Q: What does r2SCANh give for the Cs-Mg-Tl-Sn compound Cs6MgTl6Sn6 (space group R-3)?
A: The net magnetic moment is 0.0 μB/atom.